{"compound": "gaseous RhCl2(NH2)⁺", "system": "doublet, cation of: amidodichlororhodium", "method": "ωB97M-V//ωB97X-D3(BJ)", "relative electronic energy of the quartet state (doublet = 0) [eV]": 0.34}